With HSE06 on r2SCAN geometries, we obtain for a Zn atom (neighbours O at 1.91, 1.92 and 1.95 Å; nearest metal Zn at 2.69 Å; 2.02 Å from the defect) at an O vacancy (charge +1; the missing O was bonded to 1 In and 4 Zn; nearest metals Zn at 2.0 Å, Zn at 2.0 Å, Zn at 2.0 Å, In at 2.5 Å and Zn at 2.7 Å) in a-InZnO (In:Zn = 1:5) (remark: not checked against measurements; a learned potential made the glass; it may ionize in a larger cell; the isotropic part lacks core polarization; this form is never the stable one in HSE06) a contact hyperfine coupling to the Zn-67 nucleus of 120 MHz, a zinc-67 principal hyperfine parameter A of smallest magnitude of 111 MHz, a zinc-67 principal hyperfine parameter A of intermediate magnitude of 113 MHz and a largest-magnitude ⁶⁷Zn A-tensor principal component of 135 MHz.
With LAK on r2SCAN geometries, we obtain for a Zn atom (neighbours O at 1.96, 1.96, 2.11 and 2.28 Å; nearest metal Zn at 2.74 Å; 1.66 Å from the defect) at an O vacancy (charge +1; the missing O was bonded to 1 In, 1 Ga and 1 Zn; nearest metals Zn at 1.7 Å, Ga at 1.9 Å, In at 2.6 Å, Ga at 3.0 Å and Ga at 3.0 Å) in a-In–Ga–Zn–O with cation ratio In:Ga:Zn = 1:3:2 (remark: not checked against measurements; a learned potential made the glass; the isotropic part lacks core polarization; this form is never the stable one in HSE06) a contact hyperfine coupling to the Zn-67 nucleus of 135 MHz, a zinc-67 principal hyperfine parameter A of smallest magnitude of 128 MHz, a zinc-67 principal hyperfine parameter A of intermediate magnitude of 131 MHz and a largest-magnitude ⁶⁷Zn A-tensor principal component of 147 MHz.
Calculations on a Zn atom (neighbours O at 1.88, 1.97 and 2.01 Å; nearest metal Zn at 2.81 Å; 1.7 Å from the defect) at an O vacancy (charge +1; the missing O was bonded to 1 Ga and 3 Zn; nearest metals Zn at 1.6 Å, Zn at 1.7 Å, Zn at 2.4 Å, Ga at 3.1 Å and Ga at 3.3 Å) in a-GaZnO (Ga:Zn = 1:1) with DFT-r2SCAN (remark: not checked against measurements; a learned potential made the glass; the isotropic part lacks core polarization; this form is never the stable one in HSE06) yield a contact hyperfine coupling to the Zn-67 nucleus of 276 MHz, a zinc-67 principal hyperfine parameter A of smallest magnitude of 263 MHz, a zinc-67 principal hyperfine parameter A of intermediate magnitude of 266 MHz and a largest-magnitude ⁶⁷Zn A-tensor principal component of 298 MHz.
With LAK on r2SCAN geometries, we obtain for a Zn atom (neighbours O at 1.84, 1.91 and 2.01 Å; nearest metal Zn at 2.90 Å; 1.96 Å from the defect) at an O vacancy (charge +1; the missing O was bonded to 2 In and 2 Zn; nearest metals Zn at 2.0 Å, In at 2.1 Å, In at 2.3 Å, Zn at 2.4 Å and In at 3.2 Å) in a-In–Ga–Zn–O with cation ratio In:Ga:Zn = 1:1:2 (remark: not checked against measurements; a learned potential made the glass; the isotropic part lacks core polarization; this form is never the stable one in HSE06) a contact hyperfine coupling to the Zn-67 nucleus of 15.9 MHz, a zinc-67 principal hyperfine parameter A of smallest magnitude of 7.7 MHz, a zinc-67 principal hyperfine parameter A of intermediate magnitude of 13.0 MHz and a largest-magnitude ⁶⁷Zn A-tensor principal component of 26.8 MHz.